- cubic Au [Fm$\bar{3}$m], C interstitial at the (111) CTB: r²SCAN (VASP) (remark: not checked against measurements) ΔE$_{seg}$, most favourable site in the fault, negative values favouring segregation -0.081 eV
- single Sc-for-Ni substitution 1.7 Å under the mixed Ni–Si termination of NiSi(111), scandium atom shifts off its nominal site on relaxing, crystal axes b < a < c: r²SCAN+rVV10 on rescaled rev-vdW-DF2 geometries (remark: the same calculation in rev-vdW-DF2 missed its lab check on pure metals; a host atom moved far off its site; metastable, as a structure with a displaced host atom lies lower; reference state: metastable, as a structure with a displaced host atom lies lower) segregation energy E$_{seg}$ with respect to the same type of site at a depth of 4.0 Å (negative if this site is favoured) -1.56 eV
- hexagonal Ti [P6$_{3}$/mmc], substitutional Mo on the Ti site at the maximum of the generalized stacking fault energy (GSFE) curve for 1/3[$\bar{1}$2$\bar{1}$0] slip on the (10$\bar{1}$0) plane: DFT (r2SCAN) (remark: not checked against measurements; this method probably overstates the magnetism) E$_{seg}$ at the site nearest the fault plane, negative for binding -0.369 eV, segregation energy at the lowest-energy site near the fault (negative = bound) -0.438 eV
- Re [P63/mmc], interstitial H at the I2 stacking fault on (0001): DFT (r2SCAN) (remark: not checked against measurements) ΔE$_{seg}$, most favourable site in the fault, negative values favouring segregation 0.133 eV, segregation energy at the lowest-energy site near the fault (negative = bound) 0.070 eV
- cubic Ta [Im$\bar{3}$m], Co substituting for Ta at the (112) coherent twin boundary, translated along the interface relative to the ideal geometry: DFT (r2SCAN) (remark: not checked against measurements) E$_{seg}$ at the site nearest the fault plane, negative for binding 0.148 eV, segregation energy at the lowest-energy site near the fault (negative = bound) -0.035 eV
- Rh in place of one Co atom 0.1 Å below the Co/Si-terminated CoSi(100) surface: r²SCAN+rVV10 on rescaled rev-vdW-DF2 geometries (remark: the same calculation in rev-vdW-DF2 missed its lab check on pure metals; the slab may have a lower magnetic state) segregation energy E$_{seg}$ with respect to the same type of site at a depth of 4.3 Å (negative if this site is favoured) -0.82 eV
- TiN(100) surface with one N atom 2.1 Å below it replaced by Co: BEEF-vdW on rescaled rev-vdW-DF2 geometries (remark: the same calculation in rev-vdW-DF2 missed its lab check on pure metals; a lower state may have been missed; a lower magnetic state may have been missed; reference state: a lower magnetic state may have been missed) segregation energy E$_{seg}$ with respect to the same type of site at a depth of 4.3 Å (negative if this site is favoured) -0.04 eV
- cubic zinc sulfide ZnS [F$\bar{4}$3m], Li_Zn at the ISF on the (111) plane, charge state -1: PBEsol on r²SCAN geometries (remark: not checked against measurements) dopant segregation energy at the site closest to the fault plane, taken from the side of the polar fault with the lower dopant energy, negative values meaning segregation is favored 0.005 eV, minimum segregation energy over sites near the planar fault, for the side of the polar fault on which the defect has the lower energy, negative if bound to the fault -0.003 eV
- cubic Ge [Fd$\bar{3}$m], O substituting for Ge at the (111) coherent twin boundary, charge state 0: PBEsol on r²SCAN geometries (remark: not checked against measurements) E$_{seg}$ at the site nearest the fault plane, negative for binding -0.063 eV, segregation energy at the lowest-energy site near the fault (negative = bound) -0.086 eV
- cubic C1 Si1 [F$\bar{4}$3m], interstitial Cu atom at an intrinsic stacking fault (ISF) on (111), charge state +1: HSE06 on r²SCAN geometries (VASP) (remark: not checked against measurements; uncertain by about 0.01 eV from the potential step across the fault) minimum segregation energy over sites in the planar fault, for the side of the polar fault on which the defect has the lower energy, negative if bound to the fault 0.335 eV, minimum segregation energy over sites near the planar fault, for the side of the polar fault on which the defect has the lower energy, negative if bound to the fault 0.012 eV
- I-substituted Ti$_{5}$Si$_{3}$(0001) (one Si replaced in the terminating Si/Ti plane), relaxed I position: off-site: rev-vdW-DF2 (remark: this method missed its lab check on pure metals; reference state: run without spin, though it may be magnetic) segregation energy E$_{seg}$ with respect to the same type of site at a depth of 5.1 Å (negative if this site is favoured) -3.44 eV
- cubic Rh [Fm$\bar{3}$m], Mg substituting for Rh at the (111) coherent twin boundary: RPBE on r²SCAN geometries (remark: not checked against measurements) segregation energy to the near-fault site favored by r2SCAN, though not by this method, with negative values indicating binding -0.069 eV
- cubic hafnium nitride HfN [Fm$\bar{3}$m], substitutional Ge on the Hf site at the coherent (111) twin boundary with the mirror plane on the cation layer: PBEsol on r²SCAN geometries (remark: not checked against measurements; the reference site may not be converged) E$_{seg}$ at the site nearest the fault plane, negative for binding 0.073 eV
- hexagonal cadmium selenide CdSe [P6$_{3}$mc], O substituting for Se at the I2 intrinsic stacking fault on (0001), charge state 0: HSE06 on r²SCAN geometries (VASP) (remark: not checked against measurements) E$_{seg}$ at the site nearest the fault plane, negative for binding 0.028 eV, segregation energy at the lowest-energy site near the fault (negative = bound) -0.001 eV
- Ir_Si in IrSi(011) (Si-terminated, top-plane site), indexed with b < a < c: r²SCAN+rVV10 on rescaled rev-vdW-DF2 geometries (remark: the same calculation in rev-vdW-DF2 missed its lab check on pure metals; reference state: a whole plane shifted sideways, so it may depend on the slab's size) segregation energy E$_{seg}$ with respect to the same type of site at a depth of 4.5 Å (negative if this site is favoured) -0.60 eV
- single Zr-for-Ni substitution (site depth 0.7 Å) in Ni-terminated δ-Ni$_{2}$Si(100), indexed with b < a < c: r²SCAN+rVV10 on rescaled rev-vdW-DF2 geometries (remark: the same calculation in rev-vdW-DF2 missed its lab check on pure metals; reference state: a whole plane shifted sideways, so it may depend on the slab's size) segregation energy E$_{seg}$ with respect to the same type of site at a depth of 3.8 Å (negative if this site is favoured) -0.93 eV
- tetragonal molybdenum silicide MoSi$_{2}$ [I4/mmm], silicon on the molybdenum sublattice at the (110) stacking fault, fault vector 1/4[1$\bar{1}$1]: DFT (r2SCAN) (remark: not checked against measurements; a lower structure may be missing) E$_{seg}$ at the site nearest the fault plane, negative for binding -0.552 eV
- substitutional Ge at the Si site 2.1 Å below the Sc-terminated ScSi(010) surface, c shortest, b longest axis (c < a < b): RPBE on rescaled rev-vdW-DF2 geometries (remark: the same calculation in rev-vdW-DF2 missed its lab check on pure metals; run without spin, though it may be magnetic; reference state: run without spin, though it may be magnetic) segregation energy E$_{seg}$ with respect to the same type of site at a depth of 5.4 Å (negative if this site is favoured) -0.01 eV